Q: What does B3LYP-D4/C-PCM with no outer waters give for [Ce(C<sub>6</sub>H<sub>4</sub>O<sub>2</sub>)(H<sub>2</sub>O)<sub>7</sub>]+ in water (tricapped trigonal prismatic, doublet, ligand bound by 2 phenolic O; ligand, in any protonation state: catecholate)?
A: The shortest bond length from Ce to the ligand's phenolic O is 2.397 Å, the longest bond length from Ce to the ligand's phenolic O is 2.417 Å, the shortest cerium–water bond length is 2.625 angstrom and the length of the longest cerium–water bond is 2.728 angstrom.